Simulation summary

- one Cs atom on suspended single-layer 1H-MoTe2 containing one Mo vacancy: RPBE on r2SCAN+rVV10 geometries (remark: not checked against measurements; assumes that the spin changes freely) barrier to pass through the sheet from where it lands 4.40 eV
- single Na atom on free-standing 1L 1H-MoS2 with one S vacancy in the upper face at ε = +6% (biaxial tension): RPBE on r2SCAN+rVV10 geometries (remark: not checked against measurements) barrier to pass through the sheet from where it lands (from above) 3.82 eV, barrier to pass through the sheet from where it lands (from below) 3.68 eV
- 1T-HfSe2 monolayer, free-standing, with adjacent upper-face and lower-face Se vacancies at minimum separation and one Cs atom: HSE06+rVV10 on r2SCAN+rVV10 geometries (remark: not checked against measurements; the empty opening is metastable) barrier to pass through the sheet from where it lands 3.00 eV
- one hafnium atom on free-standing monolayer 1H-MoSe2 with oxygen in place of one selenium of the upper face: RPBE on r2SCAN+rVV10 geometries (remark: not checked against measurements; from below, a trap on the path costs more to leave; the highest hop lies on one face, not in the crossing; leaving the opening costs more; this method shows no barrier at that structure) barrier to pass through the sheet from where it lands (from below) -0.05 eV
- 1T-ZrS2 monolayer, free-standing, with adjacent upper-face and lower-face S vacancies at minimum separation and one Sr atom: RPBE on r2SCAN+rVV10 geometries (remark: not checked against measurements; the empty opening is metastable; assumes that the spin changes freely) barrier to pass through the sheet from where it lands 1.80 eV
- one Ta atom on free-standing pristine monolayer 1H-MoS2, at 6% biaxial tension: RPBE on r2SCAN+rVV10 geometries (remark: not checked against measurements; the top is a crossing of two electronic states; a trap on the path costs more to leave) barrier to pass through the sheet from where it lands 1.33 eV
- one Cr atom on suspended single-layer 1H-MoSe2 with two adjacent Se2 double vacancies, each an empty column: RPBE on r2SCAN+rVV10 geometries (remark: not checked against measurements; assumes that the spin changes freely; leaving the opening costs more) barrier to pass through the sheet from where it lands 0.07 eV, barrier to pass through the sheet from its deepest site 0.18 eV
- one Nb atom on free-standing graphene with a 555-777 divacancy: r2SCAN+rVV10 (remark: not checked against measurements) barrier to pass through the sheet from where it lands 3.21 eV